* NaCl-type tin selenide, (110)-oriented surface, t_film = 14.7 Å: r²SCAN surface energy σ 0.3 J m⁻²
* indium bismuthide (P4/nmm), (001)-oriented surface, t_film = 19.5 Å: PET-OMAD-S (machine-learned potential) surface energy σ 0.2 J m⁻²
* cadmium silicon arsenide (R3m), (11-20)-oriented surface, t_film = 8.2 Å: PBE+D3(BJ) surface energy σ 0.4 J m⁻²
* AlSc2N3 (Cmc2_1), (100)-oriented surface, t_film = 16.0 Å: PET-OMat-S (machine-learned potential) surface energy σ 1.4 J m⁻²
* TlScS2 (P6_3/mmc), (11-20)-oriented surface, t_film = 7.5 Å: GGA-PBEsol surface energy σ 0.6 J m⁻²
* NaCl-type lithium hydride, (110)-oriented surface, t_film = 14.2 Å: r²SCAN surface energy σ 0.8 J m⁻²
* monoclinic ZrO2 (P21/c), (010) surface, 7.8 Å film: PET-OMAD-S (machine-learned potential) surface energy σ 2.4 J m⁻²; vs expt.: ZrO2 (monoclinic, P21/c): mean surface energy = 3.4 J/m² (surface enthalpy, anhydrous surface, averaged over facets, calorimetry on nanoparticles)
* RuFe (Fd-3m), (001)-oriented surface, t_film = 5.5 Å: GGA-PBEsol (remark: not the ground state) surface energy σ 3.1 J m⁻²
* Al2SiO5 (Cmcm), (001)-oriented surface, t_film = 13.6 Å: MACE-MPA-0 (machine-learned potential) surface energy σ 1.5 J m⁻²
* chalcopyrite CuGaS2 (I-42d), (110) surface, 5.7 Å film: GGA-PBE surface energy σ 0.4 J m⁻²
* ordered Ga0.75Al0.25As (Cm), (010)-oriented surface, t_film = 10.2 Å: MACE-MPA-0 (machine-learned potential) surface energy σ 0.6 J m⁻²
* Cu5Ni2 (C2/m), (100)-oriented surface, t_film = 8.2 Å: GGA-PBEsol surface energy σ 2.1 J m⁻²
* cesium hexafluorogermanate (Fm-3m), (110)-oriented surface, t_film = 13.0 Å: GGA-PBEsol surface energy σ 0.2 J m⁻²
* sodium zinc antimonide (P4/nmm), (100)-oriented surface, t_film = 11.2 Å: PET-OMAD-S (machine-learned potential) surface energy σ 0.4 J m⁻²
* SnPtZr (F-43m), (110)-oriented surface, t_film = 13.6 Å: SevenNet-l3i5+D3(BJ) (machine-learned potential) surface energy σ 1.7 J m⁻²
* YLu (R-3m), (10-10)-oriented surface, t_film = 5.0 Å: GGA-PBE (remark: doubtful: it includes the strain energy of another functional's geometry) surface energy σ 1.1 J m⁻²
* Ta3Ge5Si (C2), (001)-oriented surface, t_film = 13.5 Å: PET-OMAD-S (machine-learned potential) surface energy σ 1.7 J m⁻²
* RhCo2 (P-3m1), (10-10) surface, 6.8 Å film: GGA-PBE surface energy σ 2.2 J m⁻²
* Sn2Cd2Ni3 (C2/m), (110)-oriented surface, t_film = 8.0 Å: GGA-PBE surface energy σ 0.9 J m⁻²
* C54 TiSi2 (Fddd), (010) surface, 6.2 Å film: MACE-MPA-0 (machine-learned potential) surface energy σ 2.0 J m⁻²
* Mg2Ni (I4/mcm), (101) surface, 5.9 Å film: MACE-MPA-0 (machine-learned potential) surface energy σ 1.0 J m⁻²
* ordered Ga0.8Al0.2As (Cm), (010)-oriented surface, t_film = 6.0 Å: DFT-LDA surface energy σ 0.9 J m⁻²
* NiCoFe (Imm2), (010)-oriented surface, t_film = 8.8 Å: GGA-PBE (remark: doubtful: it includes the strain energy of another functional's geometry) surface energy σ 2.7 J m⁻²
* SiCO4 (C222_1), (110)-oriented surface, t_film = 9.0 Å: r²SCAN (remark: doubtful: it includes the strain energy of another functional's geometry) surface energy σ 0.0 J m⁻²
* Cu2SrGe2 (I4/mmm), (100)-oriented surface, t_film = 4.2 Å: GGA-PBEsol surface energy σ 1.1 J m⁻²
* Ta2NbC3 (Immm), (001) surface, 4.8 Å film: PET-OMAD-S (machine-learned potential) surface energy σ 3.6 J m⁻²
* AgAu3Pd2 (C2/m), (100)-oriented surface, t_film = 9.3 Å: GGA-PBEsol surface energy σ 1.2 J m⁻²
* barium disilicide (P6/mmm), (11-20)-oriented surface, t_film = 8.2 Å: PBE+D3 (remark: doubtful: it includes the strain energy of another functional's geometry) surface energy σ 0.5 J m⁻²
* Cu2Ni (Immm), (010)-oriented surface, t_film = 5.4 Å: GGA-PBEsol (remark: doubtful: it includes the strain energy of another functional's geometry) surface energy σ 2.5 J m⁻²
* chalcopyrite copper gallium diselenide (I-42d), (110)-oriented surface, t_film = 9.9 Å: GGA-PBEsol surface energy σ 0.4 J m⁻²
* Zn3Mg3SSe5 (Cm), (010)-oriented surface, t_film = 18.5 Å: r²SCAN (remark: doubtful: it includes the strain energy of another functional's geometry) surface energy σ 0.5 J m⁻²
* beta-silver selenide, (001)-oriented surface, t_film = 11.5 Å: PET-MAD-S 1.6 (machine-learned potential) surface energy σ 0.4 J m⁻²